W3Ni2Ir3 in Amm2, (100) surface, sites: 1
functional: RPA, on RPBE's structures
H2O adsorption energy (RPA): -0.84 eV
NH3 adsorption energy (RPA): -1.30 eV
RPA adsorption energy difference (H2O minus NH3): 0.46 eV